c-boron nitride, lanthanum on the boron site, neutral, defect concentration 1 × 10²⁰ cm⁻³ | HSE06 (partly with r2SCAN force constants) + T-matrix and Boltzmann transport (remark: the same calculation in r2SCAN missed its lab check; from a small supercell, whose images affect the defect strongly) | phonon thermal conductivity at 300 K with the defect's mass mismatch but unchanged force constants 341 W/m-K | lattice thermal conductivity at 300 K with defect scattering from force-constant changes only 351 W/m-K
diamond cubic silicon, substitutional selenium impurity, +1 charge state with 1 unpaired e⁻, excluding scattering by free carriers | HSE06 (partly with r2SCAN force constants) + T-matrix and Boltzmann transport (remark: the same calculation in r2SCAN missed its lab check on dopants that give free carriers; leaves out scattering by the defect's spin or reorientation; rough, as it's largely extrapolated to long waves; from a small supercell, whose images affect the defect strongly) | lattice part of the thermal conductivity at 300 K with 1 × 10²¹ defects per cm³ 27.5 W/m-K
zinc-blende gallium arsenide, strontium on the gallium site, charge state -1, off-center Sr, free-carrier scattering neglected, defect concentration 1×10²⁰ cm⁻³ | PBEsol (partly with r2SCAN force constants) + T-matrix and Boltzmann transport (remark: the same calculation in r2SCAN missed its lab check on dopants that give free carriers; from a small supercell, whose images affect the defect strongly; rough, as an atom is too loosely held to be harmonic) | phonon thermal conductivity at 300 K with the defect's mass mismatch but unchanged force constants 34.9 W/m-K
ZnInGaO4 (space group R3m), ordered model | r2SCAN + Boltzmann transport (3- and 4-phonon and isotope scattering) (remark: not checked against measurements; the real, disordered material conducts heat much less well) | κL (⊥ c, 300 K) 27.3 W/m-K | κL ∥ c at 300 K 19.6 W/m-K
4H-silicon carbide, hydrogen on the carbon site, 4H, C k site, +1 charge state, off-center H, free-carrier scattering neglected, directionally averaged | r2SCAN + T-matrix and Boltzmann transport (remark: this method missed its lab check on dopants that give free carriers; the defect's scattering is probably a little low) | phonon thermal conductivity at 300 K and a defect density of 1 × 10¹⁷ cm⁻³ 425 W/m-K | κph (T = 300 K, n_def = 1 × 10¹⁸ cm⁻³) 396 W/m-K | 300 K lattice thermal conductivity at a defect density of 1E19 cm-3 288 W/m-K | lattice thermal conductivity at 300 K for a defect concentration of 1 × 10²⁰ cm⁻³ 123 W/m-K
C (space group Fd-3m), interstitial F, charge +1, no free-carrier scattering, 1e20 defects/cm³ | PBEsol (partly with r2SCAN force constants) + T-matrix and Boltzmann transport (remark: the same calculation in r2SCAN missed its lab check on dopants that give free carriers; from a small supercell, whose images affect the defect strongly; rough, as an atom is too loosely held to be harmonic) | lattice thermal conductivity κL at 300 K with the defect modeled as a massless force-constant perturbation 880 W/m-K
hexagonal gallium nitride, copper on the gallium site, -1 charge state with 1 unpaired spin, without phonon-carrier scattering, isotropic average | r2SCAN + T-matrix and Boltzmann transport (remark: this method missed its lab check on dopants that give free carriers; the defect's scattering is probably a little low; leaves out scattering by the defect's spin or reorientation) | phonon thermal conductivity at 300 K and a defect density of 1 × 10¹⁷ cm⁻³ 239 W/m-K | κph (T = 300 K, n_def = 1 × 10¹⁸ cm⁻³) 226 W/m-K | 300 K lattice thermal conductivity at a defect density of 1E19 cm-3 169 W/m-K | lattice thermal conductivity at 300 K for a defect concentration of 1 × 10²⁰ cm⁻³ 73.6 W/m-K
zinc-blende Ge₀.₅Si₀.₅, nickel interstitial, ordered approximant, 1×10²⁶ neutral defects/m³ | HSE06 (partly with r2SCAN force constants) + T-matrix and Boltzmann transport (remark: the same calculation in r2SCAN missed its lab check; the real, disordered material conducts heat much less well; rough, as an atom is too loosely held to be harmonic) | lattice thermal conductivity κL at 300 K with the defect modeled as a massless force-constant perturbation 89.3 W/m-K